DFT results

Nb3AsP2 (space group No. 44) by SevenNet-l3i5 (machine-learned potential) => bulk modulus 174 GPa
Zn4Se2TeS (space group No. 121) by SevenNet-l3i5 (machine-learned potential) => bulk modulus 58 GPa
cesium lanthanum silicide CsLaSi4 (space group No. 20) by PET-MAD-S 1.6 (machine-learned potential) => bulk modulus 55 GPa
AgCu2Al3 intermetallic (space group No. 10) by EAM (force field) (remark: doubtful: it relaxed to a cell whose proportions differ from the given one's by over 8%) => bulk modulus 117 GPa
GeSi4C (space group P3m1) by GGA-PBE => bulk modulus 97 GPa
AgMg2 intermetallic (space group No. 194) by PET-OMAD-S (machine-learned potential) => bulk modulus 42 GPa
Ti4Ni3PtSi4 (space group P-43m) by PET-OMat-S (machine-learned potential) => bulk modulus 156 GPa
Al5InGa2P2As6 (space group Pm) by GFN1-xTB (tight binding) => bulk modulus 65 GPa
titanium zirconium tin sulfide TiZr2SnS8 (space group No. 12) by PET-OMat-S (machine-learned potential) => bulk modulus 40 GPa
cubic GaP by GFN1-xTB (tight binding) => bulk modulus 69 GPa; vs observed: bulk modulus 88 GPa (293 K)
ordered Sc0.625In0.375N (space group No. 35) by PET-MAD-S 1.6+D3(BJ) (machine-learned potential) => bulk modulus 201 GPa
vanadium titanium silicide VTiSi4 (space group No. 12) by PET-MAD-S 1.6 (machine-learned potential) => bulk modulus 144 GPa
ordered Sc0.6Ga0.4N (space group No. 71) by PET-OMat-S (machine-learned potential) => bulk modulus 193 GPa
ordered GeSe1.5S0.5 (space group No. 1) by MACE-MPA-0 (machine-learned potential) => bulk modulus 12 GPa
zirconium indium nitride ZrIn3N4 (space group No. 221) by PET-MAD-S 1.6 (machine-learned potential) => bulk modulus 185 GPa
aluminum scandium oxide AlScO3 (space group No. 12) by MACE-MPA-0 (machine-learned potential) => bulk modulus 160 GPa; vs observed: AlScO3 (orthorhombic perovskite, Pnma): bulk modulus 218 GPa (298 K)